{"compound": "an O vacancy in amorphous Ga2O3", "method": "DD-PBE0", "remark": "a learned potential made the glass; may be too deep; leaves out levels buried in the valence band", "site-to-site standard deviation of the filled Kohn-Sham defect level, q = 0 [eV]": 0.39}
{"compound": "MoPt2", "space_group": "Immm", "system": "r2SCAN structure, axes a < b < c", "method": "HSE06 + Boltzmann transport with a constant mean free path", "remark": "not checked against measurements; the lattice has imaginary phonons at 295 K in one or more functionals", "transverse orbital magnetoresistance ratio averaged over three axes for field times mean free path of 100 T nm [%]": 0.65, "transverse orbital magnetoresistance ratio averaged over three axes for field times mean free path of 1000 T nm [%]": 25, "three-axis-averaged longitudinal orbital magnetoresistance at Bλ = 100 T·nm [%]": 0.38, "three-axis-averaged longitudinal orbital magnetoresistance at Bλ = 1000 T·nm [%]": 13}
{"compound": "single Cl-for-O substitution in an amorphous InGaZnO4 model obtained by cooling at 3 K ps⁻¹", "system": "site: O, original bonds: O–Ga 1.89 Å, O–Ga 1.89 Å, O–Ga 1.92 Å", "method": "HSE06 (relaxed in HSE06)", "remark": "a learned potential made the glass; not checked against measurements; one site in one model; includes a lasting rearrangement of the glass", "reaction energy for filling the oxygen vacancy with ½Cl2 (charge state 0 → +1, Fermi level at the CBM, negative if favorable) [eV]": -2.02, "reaction energy for filling the oxygen vacancy with ½Cl2 (charge state +2 → +1, Fermi level at the CBM, negative if favorable) [eV]": -0.52}
{"compound": "gas-phase reaction Rh(Me-amd)3 + NH3 → Rh(NH2)(Me-amd)2 + HMe-amd", "system": "Me-amd: N,N'-dimethylacetamidinato", "method": "PBE0-D3(BJ)", "imaginary frequency of the transition state (absolute value) [cm^-1]": 826, "N-H distance of the breaking bond at the TS [Å]": 1.317, "Rh-N distance of the breaking bond at the TS [Å]": 3.190, "N···H separation in the TS structure for the nascent bond [Å]": 1.225, "Rh···N separation in the TS structure for the nascent bond [Å]": 2.046}